DFT results

formula & space group & functional & shear modulus [GPa] & Young's modulus [GPa] & Poisson ratio & density [g/cm³] & hydrostatic bulk modulus [GPa] & universal anisotropy index \\
\hline
Ca$_{3}$InAs$_{2}$N & Immm & r²SCAN & 42.3 & 104 & 0.23 & 4.30 & 65.7 & 0.40 \\
Ag$_{10}$Si$_{4}$O$_{13}$ & P$\bar{1}$ & r²SCAN & 15.8 & 44.1 & 0.40 & 6.32 & 69.6 & 2.1 \\